crystal, space group, theory, result
beta-MgMoO₄, -, DFT (r2SCAN), net magnetic moment μ 0.00 Bohr magnetons per atom
Ag1 S2 V1 (101̄0), No. 194, DFT (r2SCAN), surface energy γ 0.82 J/m2